According to DFT-PBEsol, SrAl2O4 in P21 (-0.5% biaxial strain in the (100) plane) (remark: doubtful) has a hole mass (harmonic mean over directions) of 4.463 m_e.
At the DFT (r2SCAN) level, Ti3Ca4O10 in I4/mmm, No. 139 (at 5 GPa) shows a hole mass (harmonic mean over directions) of 1.271 m_e.
At the mBJ level, Lu2Sr2O5 in P4/mmm, No. 123 shows a hole mass (harmonic mean over directions) of 2.224 m_e.
According to GLLB-SC, CH4N2Se in P4/nmm, No. 129 (at 0.5 GPa) has a hole mass (harmonic mean over directions) of 1.952 m_e.
According to vdW-DF2, orthorhombic perovskite NbKO3 (remark: doubtful) has a hole mass (harmonic mean over directions) of 1.721 m_e.
According to DFT (LDA), CdCaPH in P63mc, No. 186 ((0001)-plane biaxial strain: -2%) has a hole mass (harmonic mean over directions) of 0.457 m_e.
According to DFT-PBEsol, HfSiC2 in P63mc has a hole mass (harmonic mean over directions) of 1.119 m_e.
At the SCAN level, Hf3SrBa2O9 in P4/mmm, No. 123 (remark: doubtful) shows a hole mass (harmonic mean over directions) of 1.310 m_e.
At the DFT (r2SCAN) level, ScNaO2 in R-3m, No. 166 (remark: doubtful) shows a hole mass (harmonic mean over directions) of 0.980 m_e.
According to DFT (r2SCAN), Sr2CdH6 in P-3m1 (on the lattice of Sr2MgH6) has a hole mass (harmonic mean over directions) of 0.414 m_e, a shear modulus (Hill average) of 38.67 GPa, a Young's modulus (Hill average) of 94.85 GPa, an elastic constant C11 of 104.8 GPa and an elastic constant C12 of 32.74 GPa.
According to BLYP+D3(BJ), Cd6S5Se in R3m, No. 160 (at 1 GPa) has a hole mass (harmonic mean over directions) of 0.380 m_e.
According to DFT (r2SCAN), Hg2Cd3S4Te in Imm2, No. 44 (remark: doubtful: the gap is so narrow that the bands may be inverted) has a hole mass (harmonic mean over directions) of 0.150 m_e.
According to DFT-PBEsol, Rh3Li2NaSe6 in R-3, No. 148 (at the lattice parameters of NaLi2Rh3S6) has a hole mass (harmonic mean over directions) of 1.234 m_e.
According to DFT (r2SCAN), GaAlSc5N7 in R3m, No. 160 has a hole mass (harmonic mean over directions) of 0.537 m_e.
According to DFT (LDA), CF5NS2 in P-1, No. 2 (remark: doubtful) has a hole mass (harmonic mean over directions) of 6.934 m_e.
At the mBJ level, HfSi2O6 in C222, No. 21 (at 5 GPa) (remark: doubtful) shows a hole mass (harmonic mean over directions) of 3.528 m_e.
At the DFT (r2SCAN) level, rhombohedral LaAlO3 in R-3c (+1.2% shear strain between [1-100] and [11-20]) (remark: doubtful) shows a hole mass (harmonic mean over directions) of 1.536 m_e.
According to rVV10, C7H4F2Se in P21/m, No. 11 has a hole mass (harmonic mean over directions) of 5.713 m_e.
According to DFT (r2SCAN), Zn3STe2 in Imm2, No. 44 has a hole mass (harmonic mean over directions) of 0.268 m_e.
At the r2SCAN+D3(BJ) level, Mg4S2I3Br in Cm, No. 8 (at the lattice parameters of Mg4Se2I3Br) shows a hole mass (harmonic mean over directions) of 0.621 m_e, a shear modulus (Hill average) of 11.79 GPa, a Young's modulus (Hill average) of 28.96 GPa and a Poisson's ratio (Hill average) of 0.229.
At the DFT (r2SCAN) level, Sn2YNaO6 in P4/mmm, No. 123 (at the lattice parameters of NaLaSn2O6) shows a hole mass (harmonic mean over directions) of 1.690 m_e.
According to rVV10, C6H5PO3 in P21/m, No. 11 (at 1 GPa) has a hole mass (harmonic mean over directions) of 2.301 m_e.
At the DFT (r2SCAN) level, Pb3Ge2O7 in R-3c, No. 167 shows a hole mass (harmonic mean over directions) of 1.518 m_e.
According to DFT-PBEsol, Pb2NaRbP2 in P3m1, No. 156 has a hole mass (harmonic mean over directions) of 0.424 m_e, a shear modulus (Hill average) of 14.43 GPa, a Young's modulus (Hill average) of 36.29 GPa, an elastic constant C11 of 55.15 GPa and an elastic constant C12 of 15.83 GPa.